SrF2(111)/TiS3(001) heterojunction by r2SCAN+rVV10 with HSE06 band edges -> valence band offset of SrF2 with respect to TiS3 -3.83 eV, conduction band offset of SrF2 with respect to TiS3 4.16 eV
hexagonal Al3Ni2RuY3 (space group P-62m, #189), partner: Mg(0001) by DFT-r2SCAN -> r²SCAN adhesion energy per unit area on magnesium (0001) 1.79 J/m2, adhesion-to-cohesion ratio for contact with magnesium (0001) at the r²SCAN level 1.46
amorphous SiO2/HfO2 stack with an oxide layer whose cations are 75% cesium and 25% actinium by DFT-r2SCAN (remark: a learned potential made the glass) -> increase in total thickness (Δd) 3.81 angstrom, energy difference ΔE per cation relative to the parent oxide crystal -1.35 eV
NbAs2(001)/cubic C(111) junction, lattice match 4 by r2SCAN+rVV10 -> shortest distance across the interface 2.04 angstrom
monolayer WSeS stacked on monolayer HfSe2 by r2SCAN+rVV10 with HSE06 band edges (remark: this method failed a lab check: barrier for holes) -> valence band offset of HfSe2 with respect to WSeS 0.0307 eV
TiS2/ML InSe by r2SCAN+rVV10 with HSE06 band edges (remark: this method failed a lab check: a barrier's change between two contacts, against spectra) -> n-type barrier height 1.71 eV, p-type barrier height 0.701 eV
LaRh(010)/NaCl(100) junction by r2SCAN+rVV10 (remark: this method failed a lab check: work of separation) -> W_sep 0.780 J/m2
tetragonal CoFe2Mn3Ni3 (space group P4mm, #99) by DFT-r2SCAN -> absolute spin polarisation at the Fermi level 43 %, FM stabilisation energy against the most favourable competing order 16 meV per magnetic atom
RuO2(100) contact to CeO2(110) by r2SCAN+rVV10 with HSE06 band edges (remark: this method failed a lab check: a barrier's change between two metals on one substrate) -> n-type barrier height 1.27 eV, p-type barrier height 2.21 eV
MgAl2O4(110)/SrTiO3(110) junction by r2SCAN+rVV10 -> W_sep 2.73 J/m2, shortest distance across the interface 1.83 angstrom, interface dipole Δ 0.508 eV
Fm-3m Mg2Si(110) on R-3m RbTbSe2(10-14) by r2SCAN+rVV10 -> W_sep 0.808 J/m2, shortest distance across the interface 2.70 angstrom, interface dipole Δ 1.49 eV
F-43m ZnS(110) on Ia-3 Dy2O3(110) by r2SCAN+rVV10 -> W_sep 1.48 J/m2, shortest distance across the interface 1.94 angstrom, interface dipole Δ 2.62 eV
Na3Zn2Al3S8 (space group P-4) by DFT-r2SCAN -> formation energy from the elements -1.26 eV atom⁻¹
junction between Ge and Si1−xGex (x = 0.25) (substrate: Ge(001)) by HSE06 + spin-orbit coupling -> conduction band offset of Si0.75Ge0.25 with respect to Ge -0.575 eV, valence band offset of Ge with respect to Si0.75Ge0.25 0.396 eV, calculated band gap of Ge 0.716 eV, calculated band gap of Si0.75Ge0.25 0.537 eV
monoclinic Hf2OsZn (space group P21/m, #11) by DFT-r2SCAN -> theoretical density 14.14 g/cm3, E_compound − E_competing phases 120 meV per atom, crystal binding energy relative to isolated atoms 5.98 eV atom⁻¹, density of states at the Fermi level 0.68 per eV per atom
YOF(01-12)/Bi2O2Se(112) heterojunction, lattice match 4 by r2SCAN+rVV10 with HSE06 band edges -> valence band offset of YOF with respect to Bi2O2Se -2.55 eV, conduction band offset of YOF with respect to Bi2O2Se 3.16 eV
hexagonal CdS(10-10)/Ag3PSe4(010) heterojunction by r2SCAN+rVV10 with HSE06 band edges -> valence band offset of CdS with respect to Ag3PSe4 -0.609 eV, conduction band offset of CdS with respect to Ag3PSe4 0.254 eV
monoclinic Ga2O3(100)/CoCr2O4(100) heterojunction by r2SCAN+rVV10 with HSE06 band edges -> valence band offset of Ga2O3 with respect to CoCr2O4 -0.196 eV, conduction band offset of Ga2O3 with respect to CoCr2O4 0.118 eV
hexagonal AlHf5Sn3 (space group P63/mcm, #193) by DFT-r2SCAN -> shear modulus 74.9 GPa, E 186 GPa
LiBr(100)/Rh2O3(100) junction by r2SCAN+rVV10 -> W_sep 1.67 J/m2, shortest distance across the interface 1.90 angstrom, interface dipole Δ -0.525 eV
MgO(100)/InAs(100) junction, lattice match 3 by r2SCAN+rVV10 -> W_sep 0.667 J/m2, shortest distance across the interface 2.27 angstrom, interface dipole Δ -1.35 eV
In(001)/PrN(100) junction by r2SCAN+rVV10 (remark: this method failed a lab check: work of separation) -> W_sep 1.18 J/m2
In2TeO6 (space group P321), partner: Ag(001) by DFT-r2SCAN -> r²SCAN adhesion energy per unit area on silver (001) 1.20 J/m2, adhesion-to-cohesion ratio for contact with silver (001) at the r²SCAN level 0.60, interfacial energy with Ag(001) (r2SCAN) 1.36 J/m2
Fm-3m MgO(100) on P63/mmc InSe(0001) by r2SCAN+rVV10 with HSE06 band edges -> valence band offset of MgO with respect to InSe -0.509 eV, conduction band offset of MgO with respect to InSe 5.06 eV
Fm-3m Au(100) on Pm-3m TlBr(110), fit 3 by r2SCAN+rVV10 with HSE06 band edges (remark: this method failed a lab check: a barrier's change between two metals on one substrate) -> n-type barrier height 0.496 eV, p-type barrier height 1.35 eV
Pm-3m BaMoO3(100) on Pm-3m KMgF3(100) by r2SCAN+rVV10 (remark: this method failed a lab check: work of separation) -> W_sep 1.88 J/m2
YGa2(0001) contact to TiO2(101) (I41/amd) by r2SCAN+rVV10 with HSE06 band edges (remark: this method failed a lab check: a barrier's change between two metals on one substrate) -> n-type barrier height 0.0439 eV, p-type barrier height 3.55 eV
HgTh6Te5 (space group P4/mmm) by r2SCAN+rVV10 -> mean atomic volume 28.3 Å^3/atom
F-43m ZnSe(110) on Cmc21 Sr2Nb2O7(010) by r2SCAN+rVV10 -> W_sep 0.780 J/m2, shortest distance across the interface 2.08 angstrom, interface dipole Δ 1.42 eV
TiCoB3 (space group Cmcm) by DFT-r2SCAN -> magnetic moment per atom 0.00 μB/atom
Ag2F(01-11) contact to Na2Te(110) by r2SCAN+rVV10 with HSE06 band edges (remark: this method failed a lab check: a barrier's change between two metals on one substrate) -> n-type barrier height 1.33 eV, p-type barrier height 1.39 eV
trigonal O9Sb2Zn4 (space group P-3c1, #165) by DFT-r2SCAN -> mean atomic volume 10.9 Å^3/atom